At the HSE06 level, orthorhombic Ba2SiO4 (Pnma) shows a theoretical Eg of 6.4 eV.
According to r2SCAN, Zn3InN3 (Pmn21, no. 31) has a theoretical Eg of 0.0 eV.
According to HSE06, Sr8ScAl3Ru4O24 (Pm-3m, no. 221) has a theoretical Eg of 1.8 eV.
At the HSE06 with spin-orbit coupling level, CdGa2Sb2Te (Imm2) shows a theoretical Eg of 0.7 eV.